First-principles data

amorphous indium gallium zinc oxide with an atomic ratio of In:Ga:Zn = 2:1:2, O atom (bonded to 3 In and 1 Zn; 3.07 Å from the defect) at an O vacancy (charge +2; the missing O was bonded to 1 In and 3 Zn; nearest metals Zn at 1.8 Å, Zn at 2.7 Å, In at 3.1 Å, Zn at 3.5 Å and Ga at 3.6 Å) by LAK on r2SCAN geometries (remark: such values missed their lab check; a learned potential made the glass; includes a lasting rearrangement of the glass) → ¹⁷O quadrupole coupling constant (C_Q) 0.64 MHz
MgCl2(10-14), reaction Mg* + 2 Cl* + C2H6(g) → Mg vacancy + MgCl(C2H5)(g) + HCl(g) at a top Mg atom (originally bonded to 5 Cl), 1.56 nm² cell by HSE06-D3(BJ)//r2SCAN+rVV10 (remark: r2SCAN+rVV10 missed its lab check on which materials etch) → net reaction energy per atom removed 5.81 eV
an extra La atom in amorphous TiO2, charge +3, mean over cells by r2SCAN+rVV10 on r2SCAN geometries (remark: not checked against measurements; a learned potential made the glass; a lower path may be missing) → migration energy barrier to a distance of 10 Å, referenced to the lowest site 4.49 eV
bcc Mo Σ3 (111)[11̄0] symmetric tilt grain boundary containing O solute, most stable site, one solute atom per 0.69 nm² by r2SCAN → shortest O-Mo distance from the solute 2.12 Å, atoms-in-molecules (AIM) charge of the O solute atom -1.25 e, oxygen solute atomic volume from Voronoi analysis 11.0 Å3
HfO2 (P42/nmc), As on O's site by DD-RSH-CAM (remark: an unsure finite-size correction; this method missed its lab check) → (+7/+5) CTL above the VBM 4.05 eV, (+7/+5) CTL below the CBM 3.27 eV
metallic silver (No. 225), Ru on Ag's site at the coherent twin boundary on (111) by RPBE on r2SCAN geometries (remark: not checked against measurements) → ΔE_seg (site adjacent to the fault plane, nearest position, negative = segregation favored) 0.032 eV, minimum segregation energy among sites near the fault, negative if attractive 0.016 eV
a free-standing (-111) film of 5 cation layers cut from monoclinic (P21/c) Hf0.5Zr0.5O2, Hf and Zr in alternate planes, with 2 × (O replaced by 2 F) on each face per 44 Å² cell by r2SCAN+rVV10 (remark: not checked against measurements; the k-mesh can miss a band edge) → electron affinity χ referenced to the bulk CBM on the side with the higher vacuum level 4.87 eV, electron affinity from the bulk CBM at the surface with the lower vacuum level 4.00 eV
elementary step SiBr₃N(CH₃)₂* + * → N(CH₃)₂* + SiBr₃* on Si-terminated NbSi₂(101̄2) by r2SCAN+rVV10//rev-vdW-DF2 (remark: not checked against measurements) → Δ_rE for separately adsorbed species -1.11 eV